Simulation summary

When ZrTiPd2 (space group P4/mmm) (-1.5% biaxial strain in the (001) plane) is calculated with MS-PBEl, the density of states within about 0.2 eV of the Fermi energy is 0.837 states/eV per atom, the average vF is 4.045 10⁵ m/s, the strain energy is 5.160 meV/atom and the average in-plane stress (tensile positive) is -3.089 GPa.
We ran DFT-HSE06 on D022 vanadium trialuminide (space group #139) and found that its density of states within about 0.2 eV of the Fermi energy is 0.091 states/eV per atom.
When Fe3CoN4 (space group P-43m) is calculated with LAK, the density of states within about 0.2 eV of the Fermi energy is 0.367 states/eV per atom.
We ran vdW-DF on tetragonal Ru7Ir (space group #139) and found that its density of states within about 0.2 eV of the Fermi energy is 0.996 states/eV per atom.
When tetragonal Ti4CuNi (space group #123) is calculated with DFT-r2SCAN, the density of states within about 0.2 eV of the Fermi energy is 0.630 states/eV per atom.
We ran rSCAN on orthorhombic TaV3Pt4 (space group #25) and found that its density of states within about 0.2 eV of the Fermi energy is 0.692 states/eV per atom.
When monoclinic Cu4CdSn (space group #12) is calculated with DFT-r2SCAN, the density of states within about 0.2 eV of the Fermi energy is 0.249 states/eV per atom.
We ran vdW-DF3-opt2 on hexagonal In2SnN (space group #194) and found that its density of states within about 0.2 eV of the Fermi energy is 0.462 states/eV per atom.
We ran rev-vdW-DF2 on TiVPtSe6 (space group Cm) and found that its density of states within about 0.2 eV of the Fermi energy is 0.369 states/eV per atom, its degree of spin polarisation around EF is 73.59 % and its largest single-site spin moment (m_max) is 1.017 Bohr magnetons.
When trigonal AlGa3AsSb3 (space group #156) (+2% biaxial strain in the (0001) plane, other dimensions held) is calculated with DFT-PBEsol, the density of states within about 0.2 eV of the Fermi energy is 0.044 states/eV per atom, the strain energy is 8.345 meV/atom and the average in-plane stress (tensile positive) is 2.459 GPa.
When tetragonal Y2AuPd3 (space group #99) (+1.5% uniaxial strain along [100]) is calculated with HISS (remark: doubtful), the density of states within about 0.2 eV of the Fermi energy is 0.302 states/eV per atom.
When tetragonal Sn4Se5 (space group #87) (+3% shear strain between [100] and [001]) is calculated with DFT-r2SCAN, the density of states within about 0.2 eV of the Fermi energy is 0.460 states/eV per atom, the strain energy is 0.983 meV/atom and the stress in shear is 0.387 GPa.
We ran AM05 on tetragonal NbO2 (niobium(IV) oxide) (space group #141) (-1.5% biaxial strain in the (001) plane) and found that its density of states within about 0.2 eV of the Fermi energy is 0.228 states/eV per atom.
We ran LAK on tetragonal Nb2MoN3 (space group #139) and found that its density of states within about 0.2 eV of the Fermi energy is 0.521 states/eV per atom.
When rhombohedral YCuO3 (space group #167) is calculated with DFT-HSE06, the density of states within about 0.2 eV of the Fermi energy is 0.160 states/eV per atom.
We ran r2SCAN+SOC on hexagonal BaRh3Ge2 (space group #191) (remark: doubtful) and found that its density of states within about 0.2 eV of the Fermi energy is 0.251 states/eV per atom.